First-principles data

Task: estimate the LDA result for CaPb2AsBr2Cl (space group P4/mmm, #123).
Answer: energy of formation -1.15 eV per atom

Task: estimate the r²SCAN result for ScTe (space group P63/mmc, #194) (-0.8% biaxial strain in the (0001) plane).
Answer: density of states within about 0.2 eV of the Fermi level 0.595 states/eV per atom, energy relative to the unstrained cell 0.866 meV/atom and mean in-plane stress, positive in tension -0.700 GPa

Task: estimate the r²SCAN result for SnPb4Te5 (space group R-3m, #166) (-2% biaxial strain in the (0001) plane).
Answer: lattice constant a 4.505 Å, lattice constant c 57.48 Å, density 7.818 g/cm³, mean distance to the nearest neighbour 3.222 Å, shortest distance from Te to its first shell of neighbours 3.176 Å and longest distance from Te to its first shell of neighbours 3.251 Å

Q: What does GGA-PBEsol give for In3Al3PAs5 (space group P3m1)?
A: The elastic constant C13 is 34.22 GPa, the elastic constant C33 is 132.8 GPa, the elastic constant C44 is 26.26 GPa, the Poisson's ratio (Hill average) is 0.288, the Vickers hardness (empirical estimate) is 4.865 GPa and the longitudinal speed of sound in a polycrystal is 4.846 km/s.

Q: What does rev-vdW-DF2 give for Ga2ZrHf5N2 (space group Amm2, #38) (on the lattice of ZrV5Ga2N2)?
A: The density of states within about 0.2 eV of the Fermi level is 0.531 states/eV per atom.

Task: estimate the HSE06 result for PbH2CdO2Cl2 (space group P3m1, #156).
Answer: computed smallest direct gap 4.415 eV

Task: estimate the PBEsol+DMFT result for ZrTiSi (space group I4/mmm) (-1.2% biaxial strain in the (001) plane).
Answer: largest lasting moment of a d shell in the paramagnet 0.275 μB, largest instantaneous moment of a d shell 1.657 μB and mass enhancement of the quasiparticles 1.215

Q: What does r²SCAN give for VIrGe (space group F-43m)?
A: The energy of formation is -0.58 eV per atom.

Task: estimate the PET-OMat-S (machine-learned potential) result for Al3PAsSb (space group P3m1, #156) (remark: without LO-TO splitting).
Answer: top optical phonon 409 cm⁻¹

Task: estimate the HSE06 result for NbW2VC4 (space group Cmm2).
Answer: energy of formation -0.14 eV per atom

Task: estimate the PBEsol+SOC result for Pt4CoFeTa2 (space group Cmmm, #65).
Answer: computed band gap 0.00 eV

Q: What does HSE06 give for Ni2ZrP2 (space group I4/mmm, #139)?
A: The energy of formation is -0.98 eV per atom.

Q: What does vdW-DF2 give for Mg2ZnO3 (space group P4/nmm) (-1.5% uniaxial strain along [100])?
A: The computed smallest direct gap is 2.587 eV.

Task: estimate the r²SCAN result for Mg2Sr3BaSbAs3 (space group Cm, #8).
Answer: mean distance from Sb to its 2 nearest neighbours 2.956 Å and mean distance from As to its 2 nearest neighbours 2.756 Å

Q: What does GGA-PBEsol give for Fr2MoOI5 (space group I4mm) (remark: not the ground state)?
A: The volume is 40.9 Å³ per atom.

Task: estimate the LDA result for IrFe5 (space group Cmmm, #65).
Answer: density of states within about 0.2 eV of the Fermi level 1.006 states/eV per atom, spin polarisation near the Fermi level 21.02 % and largest spin moment on one atom 2.519 μB

Task: estimate the HSE06 result for In3MgBa2 (space group Cm, #8) (-1.5% biaxial strain in the (001) plane).
Answer: computed band gap 0.00 eV

Task: estimate the HSEsol+SOC result for Sc5Ni3 (space group P4/mmm).
Answer: volume 17.8 Å³ per atom

Q: What does MACE-MPA-0 (machine-learned potential) give for Ti6InGa (space group P-6m2)?
A: The bulk modulus is 119 GPa.

Q: What does r²SCAN give for LaAl4AgS8 (space group R3m)?
A: The lowest optical phonon at the zone centre (negative if imaginary) is 31.94 cm⁻¹.

Q: What does WC give for CaBi2O6 (space group P-31m) (remark: doubtful: it includes the strain energy of another functional's geometry)?
A: The energy of formation is -1.39 eV per atom.

Q: What does LDA give for Rb2LiIrBr6 (space group P-3m1)?
A: The volume is 27.0 Å³ per atom.

Task: estimate the r2SCAN+SOC result for Zr2S (space group P-3m1, #164).
Answer: density of states within about 0.2 eV of the Fermi level 0.349 states/eV per atom and mean Fermi velocity 3.782 10⁵ m/s

Q: What does r2SCAN+rVV10 give for FeGa2Zr6N3 (space group C2/m, #12)?
A: The volume is 15.8 Å³ per atom.

Task: estimate the SevenNet-0 (machine-learned potential) result for RhYH6 (space group R-3m, #166).
Answer: bulk modulus 72 GPa

Q: What does GGA-PBEsol give for OsMn5 (space group Cmmm, #65) (remark: doubtful)?
A: The bulk modulus is 180 GPa.

Q: What does BLYP give for CsCl-type MnNi (+1.5% uniaxial strain along [001])?
A: The net moment is 2.19 μB per atom.

Task: estimate the GGA-PBEsol result for Mg4Se3O (space group P-43m, #215).
Answer: volume 21.6 Å³ per atom

Q: What does GGA-PBEsol give for Zr2Si (space group I4/mcm, #140) (remark: without LO-TO splitting)?
A: The top optical phonon is 341 cm⁻¹.

Task: estimate the GGA-PBEsol result for Cd3N (space group P-6m2).
Answer: lowest optical phonon at the zone centre (negative if imaginary) 46.87 cm⁻¹

Q: What does HISS give for Zn10TiZr (space group C2/m, #12)?
A: The transverse speed of sound in a polycrystal is 2.762 km/s and the elastic Debye temperature is 367.2 K.

Task: estimate the GGA-PBEsol result for TaS (space group P-6m2, #187).
Answer: energy of formation -0.83 eV per atom